Simulation summary

[LDA] Cr1 Mo1 N4 W2 in P3̄m1 (remark: doubtful): density of electronic states g(E) within roughly 0.4 eV on either side of the Fermi level = 0.488 states/eV per atom
[vdW-DF-cx] LaIrSi3 in I4mm, Al substituting for Si (5-fold site), 6.67% Al: density of electronic states g(E) within roughly 0.4 eV on either side of the Fermi level = 0.315 states/eV per atom